In2AsP in Imm2
functional: PET-OMAD-S (machine-learned potential)
GH: 31.01 GPa
Hill Young's modulus EH: 80.92 GPa
maximum zone-centre phonon frequency ω_max of the modelled cell: 244.0 1/cm
total energy with respect to the P4/nmm-ordered phase: 2.227 meV per atom
νH: 0.305
aggregate compressional wave velocity VP: 4.127 km s⁻¹

CsNa₂TaSe₄ in I4̄2m
functional: r2SCAN meta-GGA
GH: 7.56 GPa
Hill Young's modulus EH: 20.10 GPa
elastic stiffness c11: 39.32 GPa
elastic stiffness c12: 17.00 GPa
elastic stiffness c13: 11.45 GPa

MgZnLa₂Ge₂ in Immm, on the lattice of MgZnLa2Sn2
functional: PET-MAD-S 1.6 (machine-learned potential)
GH: 22.69 GPa
Hill Young's modulus EH: 55.25 GPa
νH: 0.218
aggregate compressional wave velocity VP: 3.496 km s⁻¹
transverse acoustic velocity vT in polycrystalline form: 2.101 km s⁻¹
Debye temperature from elastic constants: 228.9 K

Pd₄Au₂Ag₃ in C2/m
functional: PET-OMat-S (machine-learned potential)
GH: 36.51 GPa
Hill Young's modulus EH: 100.1 GPa
νH: 0.371
aggregate compressional wave velocity VP: 3.743 km s⁻¹
transverse acoustic velocity vT in polycrystalline form: 1.696 km s⁻¹
Debye temperature from elastic constants: 223.1 K

Ba₂Au₆In in Fm3̄m
functional: PET-MAD-S 1.6 (machine-learned potential)
GH: 17.71 GPa
Hill Young's modulus EH: 48.79 GPa
elastic stiffness c11: 95.06 GPa
elastic stiffness c12: 52.21 GPa
elastic stiffness c44: 15.59 GPa
νH: 0.378

Mn₂Fe₃Sn₃ in Pmmm
functional: MACE-MPA-0 (machine-learned potential)
GH: 31.05 GPa
Hill Young's modulus EH: 84.06 GPa
νH: 0.354
aggregate compressional wave velocity VP: 4.046 km s⁻¹
transverse acoustic velocity vT in polycrystalline form: 1.926 km s⁻¹
Debye temperature from elastic constants: 257.5 K

alpha-PbO2-type MgH₂
functional: PET-OMat-S (machine-learned potential)
GH: 29.99 GPa
Hill Young's modulus EH: 74.14 GPa
νH: 0.236
aggregate compressional wave velocity VP: 7.731 km s⁻¹
transverse acoustic velocity vT in polycrystalline form: 4.545 km s⁻¹
Debye temperature from elastic constants: 695.4 K

CoTeBr in P3m1
functional: DFT-LDA
GH: 17.18 GPa
Hill Young's modulus EH: 44.44 GPa
elastic stiffness c11: 122.9 GPa
elastic stiffness c12: 42.93 GPa
elastic stiffness c13: 17.86 GPa